Computed values

Te-substituted AlP (F-43m, 1.56% Te occupancy on the P site, 3.8×10²⁰ cm⁻³), regularly spaced neutral dopants, constrained to the pristine r2SCAN cell | DFT-r2SCAN (remark: not checked against measurements) | average linear lattice expansion if the cell were free to relax 0.143 % | dopant-induced linear strain normalized to dopant density 3.75 Å^3 | calculated bandgap shift caused solely by the dopants' lattice strain 0.008 eV
amorphous oxide of Ga and Zn in the atomic ratio 1:1, O atom (bonded to 2 Ga and 1 Zn; 3.12 Å from the defect) at an O vacancy (charge +2; the missing O was bonded to 2 Ga and 1 Zn; nearest metals Ga at 2.7 Å, Ga at 3.2 Å, Ga at 3.3 Å, Zn at 3.4 Å and Ga at 3.5 Å) | DFT-r2SCAN (remark: not checked against measurements; a learned potential made the glass; includes a lasting rearrangement of the glass; without the cell's charged background, about 0.2 eV higher per unit of positive charge; with the core hole its sign may differ) | O 1s XPS binding energy shift (initial-state approximation) referenced to the mean of all O sites in the defect-free film -0.38 eV | initial-state O 1s core-level binding energy shift relative to the same atom in the defect-free structure -0.06 eV
Ga replacing Hf near the interface of an amorphous HfO2 layer on amorphous In3GaZn2O8, z = 1.9 Å into a-HfO2 (z = 0 at interface 1), bonding neighbors: 8 O | DFT-HSE06 (remark: one site in one model; this method missed its lab check) | a_iso (17O, atom with the most spin, q = 0) -70.6 MHz
anatase-type TiO2 with Ti-site co-doping by 1 Y and 1 V per 16 formula units, lowest-energy configuration found, zero stress, space group P1, axes of the ideal anatase cell with a ≤ b | DFT-PBEsol (remark: not checked against measurements) | unit-cell dimension a 3.778 Å | cell parameter along the b axis 3.793 Å | c lattice parameter 9.733 Å | volume per formula unit 34.87 Å^3 | maximum deviation from 90° of the angles between lattice vectors 0.6 degrees
amorphous In-Ga-Zn oxide (In:Ga:Zn = 1:4:1), Ga atom (bonded to 4 O; 2.25 Å from the defect) at interstitial H (charge +1; as a hydroxyl; nearest metals Ga at 2.2 Å, Zn at 2.4 Å, Ga at 2.7 Å, In at 2.8 Å and In at 2.9 Å) | DFT-r2SCAN (remark: not checked against measurements; a learned potential made the glass; without the cell's charged background, about 0.2 eV higher per unit of positive charge; with the core hole its sign may differ) | Ga 1s XPS binding energy shift (initial-state approximation) referenced to the mean of all Ga sites in the defect-free film 0.26 eV | initial-state Ga 1s core-level binding energy shift relative to the same atom in the defect-free structure 0.36 eV
Si(100)-(2×1), with one OH and one H on each dimer, and every OH on the same side of the row, after 3.4 exchanges per nm² of OH for Cl, one impact of a neutral 25 eV Ar atom, incident along the normal, on a line that passes 1.39 Å from Cl 1.9 Å above the top and 1.74 Å from Si 0.1 Å below the top, slab at 0 K | r2SCAN molecular dynamics (remark: one trajectory, not a mean) | final kinetic energy E_k of the atoms left behind after a 533 fs simulation 5.83 eV | final ΔE_pot (t = 533 fs) 7.01 eV | accumulated damping loss E_damp to the surrounding solid at the last time step (t = 533 fs) 10.42 eV
MgO (Fm-3m), N on O's site next to Ti on Mg's site, charge +2, spin 1/2, about C2v symmetry, nucleus: Mg with 5 O at 2.06 to 2.10 Å and 1 N at 2.25 Å, 2.25 Å from the atom with the most spin | PBEsol on HSE06 geometries | ²⁵Mg quadrupolar coupling constant C_Q 0.42 MHz | local spin population from Voronoi analysis -0.003 electrons
transition state of the gas-phase oxidative addition Rh(acac)(cod) + SiH2Cl2 → Rh(SiH2Cl)(acac)(cod)Cl, singlet path; acac: acetylacetonate, cod: 1,5-cyclooctadiene | ωB97X-D3(BJ) | abs(ν_imag) 60 cm-1 | O–Si bond length (additional bond between the reactants) 2.05 Å | MBO of the extra O–Si bond between the two reactants 0.40 | overall charge on the first reactant's atoms by Hirshfeld (stockholder) partitioning 0.21 e
amorphous InGaZnO_x (In/Ga/Zn molar ratio 3/2/1), Zn atom (bonded to 4 O; 3.39 Å from the defect) at interstitial H (charge -1; as H on metal; nearest metals In at 1.8 Å, Ga at 2.0 Å, Zn at 2.0 Å, Ga at 2.8 Å and Ga at 3.1 Å) | HSE06 on r2SCAN geometries (remark: such values missed their lab check; a learned potential made the glass; usually not the lowest form at this charge) | nuclear quadrupole coupling constant C_Q of ⁶⁷Zn 33.4 MHz
amorphous InGaZnO4 with a low mass density of 5.24 g cm⁻³, 22 O atoms (those within 4 Å of the defect) at an O vacancy with one H 4.2 Å away (charge -1; as H on metal; the missing O was bonded to 2 In and 1 Zn; the metals nearest to the vacant site are In at 1.6 Å, In at 1.8 Å, Zn at 2.2 Å, Zn at 2.6 Å and In at 3.4 Å) | DFT-r2SCAN (remark: not checked against measurements; a learned potential made the glass; metals trap two of the electrons, and in HSE06 such forms are almost never as stable as charge +1; without the cell's charged background, about 0.2 eV higher per unit of positive charge) | site-averaged initial-state O 1s CLBE shift relative to the same sites without the defect 0.03 eV
amorphous oxide of In and Ga in the atomic ratio 2:1, O atom (bonded to 1 In and 3 Ga; to 3 Ga without the defect; 3.08 Å from the defect) at an O vacancy (charge 0; the missing O was bonded to 2 In and 2 Ga; nearest metals Ga at 1.6 Å, Ga at 1.7 Å, In at 2.6 Å, In at 2.8 Å and Ga at 3.4 Å) | DFT-r2SCAN (remark: such values missed their lab check; a learned potential made the glass; includes a lasting rearrangement of the glass) | ¹⁷O NMR quadrupolar coupling parameter C_Q 2.40 MHz | η (EFG) 0.37
monoclinic HfO2(001) after fluorination, with 7.6 F atoms/nm² in bridge sites, surface Hf atom (bonded to 4 O and 2 F, and to F of the adsorbate; 1.0 Å below the adsorbate-free surface's top heavy atom) beside intact adsorbed SiF4, adsorbed at a surface density of 0.95 × 10¹⁴ per cm² | HSE06 ΔSCF on r2SCAN+rVV10 geometries (remark: its lab check passed, but had no case like this; one of several forms of this termination; the surface is metastable, as it has a lower form; at best metastable, as a reacted form is lower; less sure for a transition metal in a compound) | XPS chemical shift of Hf 4f7/2 from the substrate component 0.93 eV
clean Si0.5Ge0.5(100) p(2x2) slab with tilted dimers, one impact of a neutral 15 eV Ar atom, target at 0 K, bombarded at normal incidence, line of incidence 0.80 Å from Ge in the surface plane and 1.81 Å from Ge 1.5 Å beneath it, depth zero at the highest host atom, negative on the vacuum side | r2SCAN molecular dynamics (remark: one trajectory, not a mean) | change in potential energy ΔU at t = 246.9 fs 6.35 eV | change in potential energy ΔU at t = 540.9 fs 5.17 eV
oxygen vacancy in amorphous In–Zn–O (In:Zn = 1:3), independent structural model 5 with 153 atoms | HISS + transition-state theory with r2SCAN prefactors (remark: a learned potential made the glass; not checked against measurements) | log D (base 10, D in cm²/s) at 100 °C with E_F pinned at the CBM and trapping in the 0 charge state -23.3 | log D (base 10, D in cm²/s) at 200 °C with E_F pinned at the CBM and trapping in the 0 charge state -18.4 | log D (base 10, D in cm²/s) at 300 °C with E_F pinned at the CBM and trapping in the 0 charge state -15.1 | log D (base 10, D in cm²/s) at 400 °C with E_F pinned at the CBM and trapping in the 0 charge state -12.7
NiSi2 (Fm-3m), Ni diffusion via vacancies, diffusion of the material's own atoms | DFT-r2SCAN | relaxation volume in the lowest-energy state -5.9 Å^3 | defect relaxation volume in the saddle-point configuration 2.6 Å^3
isolated slab of 4 cation layers cleaved from bulk brookite TiO2 parallel to (111), hkl in the 9.2 × 5.4 × 5.1 Å cell setting, 4 H2O/74 Å² adsorbed on each face | one-shot HSE06 on r2SCAN+rVV10 orbitals and geometries (remark: not checked against measurements; these methods wrongly put other TiO2 phases below rutile) | ΔE vs. bulk rutile (P42/mnm) + free H2O at 0 K -44.0 meV per cation | ΔE_bulk of the parent crystal vs. rutile (P42/mnm) -42.7 meV per cation